Crystal; Symmetry; Case; Method; Result
In4Co; I4/mmm, No. 139; -; WC; lowest optical-branch frequency at the BZ center (negative for an imaginary mode) 11.04 cm^-1
GaAuBi2; R3m, No. 160; -; SevenNet-l3i5 (machine-learned potential); lowest optical-branch frequency at the BZ center (negative for an imaginary mode) 11.63 cm^-1
CsRb2TaTe4; I-42m; -; PBEsol; "lowest optical-branch frequency at the BZ center (negative for an imaginary mode) 33.66 cm^-1; mean electronic dielectric constant ε∞ 5.065; long-wavelength refractive index n∞ averaged over polarisation directions 2.251"
Ba4GeP; P4/mmm, No. 123; [110]–[001] shear strain: +1.8%; HISS; lowest optical-branch frequency at the BZ center (negative for an imaginary mode) 34.07 cm^-1